When one impact of a neutral 25 eV Xe atom on HfO₂(1̄11) (monoclinic, clean surface) (along the surface normal, aiming point 0.1 Å from the uppermost Hf atom, trajectory missing O at the top by 1.69 Å and Hf 0.9 Å below the top by 0.10 Å, 0 K slab, at the instant of maximum force on the projectile) is calculated with r2SCAN molecular dynamics (remark: one trajectory, not a mean), the net force on the projectile is 50.6 eV/Å, the instantaneous distance of the projectile from the nearest hafnium atom is 1.89 angstrom and the projectile position along the inward surface normal, with the highest host atom as zero is -0.85 angstrom. When one impact of a neutral 50 eV Ar atom on bare Cu(111) slab (incidence angle 55° from the surface normal, impact parameters 1.26 and 0.38 Å to two top-layer Cu atoms, slab at 0 K, at peak force on the projectile) is calculated with r2SCAN molecular dynamics (remark: one trajectory, not a mean), the net force on the projectile is 49.4 eV/Å, the instantaneous distance of the projectile from the nearest copper atom is 1.46 angstrom, the projectile position along the inward surface normal, with the highest host atom as zero is -1.23 angstrom and the E_kin,proj is 29.51 eV. When one impact of a neutral 25 eV Kr atom on Si(100)-(2×1), with one F on each dimer atom (incident along the normal, aimed at a point 0.1 Å from the highest Si atom, on a line that passes 0.59 Å from F 1.5 Å above the top and 0.10 Å from Si at the top, slab at 0 K, at the moment of the greatest force on the projectile) is calculated with r2SCAN molecular dynamics (remark: one trajectory, not a mean), the net force on the projectile is 17.2 eV/Å, the instantaneous distance of the projectile from the nearest fluorine atom is 1.80 angstrom, the projectile position along the inward surface normal, with the highest host atom as zero is -2.88 angstrom and the E_kin,proj is 16.30 eV.